Simulation summary

formula & system & functional & computed minimum direct band gap [eV] \\
\hline
erlichmanite (osmium disulfide) & using the r²SCAN-relaxed structure & DD-RSH-CAM & 1.13 \\